DFT results

When an adsorbed W monomer on Cu(110) stretched biaxially by 3% is calculated with r2SCAN+rVV10 (remark: this method missed its lab check on metal adatoms; functionals disagree on its spin; one such structure, met by chance), the adsorption energy from the free atom, once it has entered or rearranged the surface is -5.067 eV.